Simulation summary

Q: What does hybrid DFT (HSE06) give for a neutral missing S atom (site 2 of 3) in Zn₆S₅Se [C2] (36-atom simulation cell, with respect to the elemental phases)?
A: The formation energy is 4.0 eV.

Task: estimate the hybrid DFT (HSE06) result for a neutral missing Ge atom (site 1 of 2) in BaIr₄Ge₆ [I-42m] (33-atom simulation cell, with respect to the elemental phases) (remark: doubtful: it includes the strain energy of another functional's geometry).
Answer: formation energy 1.2 eV

Q: What does DFT (PBEsol) give for a neutral missing Rb atom in RbGeF₂Cl [P2₁/m] (40-atom simulation cell, with respect to the elemental phases)?
A: The formation energy is 4.4 eV.

Task: estimate the hybrid DFT (HSE06) result for the neutral F self-interstitial in BaAg₂ZnF₈ [P-1] (36-atom simulation cell, with respect to the elemental phases) (remark: doubtful: it includes the strain energy of another functional's geometry).
Answer: formation energy -0.9 eV

Task: estimate the MS1 result for a neutral Sc vacancy in ScCo4Al3 [P4/mmm] (32-atom cell, from the pure elements) (remark: doubtful: it includes the strain energy of another functional's geometry).
Answer: formation energy 3.3 eV

Task: estimate the MACE-MPA-0 (machine-learned potential) result for a neutral Mo-on-V antisite (next to 8 Mo and 6 V) in V3Mo2Pd [P4/mmm] (24-atom cell, from the pure elements).
Answer: formation energy 0.4 eV

Q: What does OFR2 give for a neutral missing Sn atom (site 5 of 5) in ordered Sn₀.₅Ge₀.₄Si₀.₁ [Cm] (30-atom simulation cell, with respect to the elemental phases) (remark: doubtful: it includes the strain energy of another functional's geometry)?
A: The formation energy is 2.7 eV.

Q: What does PET-OMat-S (machine-learned potential) give for a neutral missing Nb atom (site 1 of 3) in ordered Ta₀.₃₇₅Nb₀.₆₂₅P [P1] (32-atom simulation cell, with respect to the elemental phases)?
A: The formation energy is 3.8 eV.

Task: estimate the MACE-MPA-0 (machine-learned potential) result for a neutral missing Pt atom (site 2 of 3) in Mg₂Pt₅Sb [Pbam] (32-atom simulation cell, with respect to the elemental phases).
Answer: formation energy 0.9 eV

Task: estimate the PET-OMat-S (machine-learned potential) result for a neutral V interstitial in Ta3NbV2C3 [Cm] (27-atom cell, from the pure elements).
Answer: formation energy 4.2 eV

Task: estimate the DFT (r2SCAN) result for a neutral missing Nb atom (site 2 of 2) in TiNb [I4/mmm] (supercell of 32 atoms, under titanium-rich conditions).
Answer: formation energy 2.3 eV

Task: estimate the DFT (PBEsol) result for a neutral At-on-P antisite in Sr2PAt [R-3m] (28-atom cell, from the pure elements) (remark: doubtful).
Answer: formation energy 1.0 eV